DFT results

formula	case	functional	remark	C_Q (e²qQ/h) of ¹⁷O [MHz]
InGaZnO4 (amorphous, low density, 5.24 g/cm³)	O atom (bonded to 1 In and 2 Ga; 3.19 Å from the defect) at interstitial H (charge -1; as H on metal; nearest metals Ga at 1.5 Å, Zn at 2.7 Å, Ga at 2.8 Å, Ga at 3.0 Å and In at 3.0 Å)	LAK on r²SCAN geometries	such values missed their lab check; a learned potential made the glass; usually not the lowest form at this charge	3.53